Computed values

formula  space group  case  method  remark  result
AlN (wurtzite), Zr content 6.25% of cation sites, compensating cation vacancies 2.08% of cation sites  -  (0001) film, +2% biaxial strain, one Al44Zr3N48 SQS  r2SCAN+rVV10  -  volume/cation 21.81 Å³; c/a ratio 1.520; mean wurtzite u value 0.3946; mean in-plane stress (tensile positive) 8.0 GPa
Si3N4  -  recoiling N atom, β-Si3N4 structure, off the threefold axes, bonded to 3 Si, 182-atom cell at 0 K, kicked along [-0.5 1 -0.5 -0.02], 62° from pointing at a bonded neighbour, on a line that passes 0.0 Å from the N atom 4.8 Å ahead, one trajectory after a recoil of 29.7 eV  r2SCAN molecular dynamics  -  instantaneous KE of the primary recoil (t = 2.78 fs) 26.40 eV; instantaneous KE of the primary recoil (t = 3.91 fs) 24.31 eV; instantaneous KE of the primary recoil (t = 5.08 fs) 22.20 eV; instantaneous KE of the primary recoil (t = 8.23 fs) 16.00 eV; instantaneous KE of the primary recoil (t = 11.88 fs) 10.64 eV; instantaneous KE of the primary recoil (t = 17.47 fs) 2.60 eV
SiH2Cl* on Ni/Si-terminated NiSi(111) with Si* preadsorbed at 2.6 nm⁻²  -  periodic surface cell of 1.16 square nanometres  rev-vdW-DF2  -  sum of net atomic Bader charges over the adsorbate 0.01 e; Δφ on adsorption 0.01 eV; harmonic ν_max of the adsorbate 2162 cm-1
GaN  P63mc, no. 186  Mg solute atom at an Ga lattice site near the I2 SF on (0001), q = -1  PBEsol on r2SCAN geometries  not checked against measurements  dopant segregation energy at the site closest to the fault plane, taken from the side of the polar fault with the lower dopant energy, negative values meaning segregation is favored 0.140 eV; dopant segregation energy at the most favorable site near the fault, taken from the side of the polar fault with the lower dopant energy, negative values meaning segregation is favored 0.059 eV